Computed values

## thortveitite-type indium digermanate (space group C2/m, monoclinic), Cl dopant on an O site (site 3 of 3), 1-in-21 replacement
DFT-r2SCAN results
a: 6.591 Å
unit-cell edge length b: 9.020 Å
cell parameter along the c axis: 5.035 Å
average distance from the dopant site to its nearest neighbor: 2.205 Å
relative change in mean atomic volume: 2.888 %

## Ti$_{4}$CN$_{3}$ (space group C2/m, monoclinic)
DFT-PBEsol results
a: 9.919 Å
unit-cell edge length b: 2.987 Å
cell parameter along the c axis: 5.173 Å
mass per unit volume: 5.400 g/cm3
mean NN distance: 2.105 Å
lattice parameter β (conventional cell): 100.0 deg

## WMoGeSi3 (space group Amm2)
DFT-PBEsol results
a: 4.556 Å
unit-cell edge length b: 4.562 Å
cell parameter along the c axis: 7.911 Å
mass per unit volume: 8.821 g/cm3
mean NN distance: 2.603 Å
closest atom–atom distance: 2.584 Å

## Zr$_{2}$V$_{3}$Fe (space group R-3m, rhombohedral), Sc dopant on a Zr site, 25% Sc-doped
DFT-PBEsol results
a: 5.163 Å
cell parameter along the c axis: 11.88 Å
mean dopant–neighbour distance over the 16 closest atoms: 2.997 Å
relative change in mean atomic volume: -0.474 %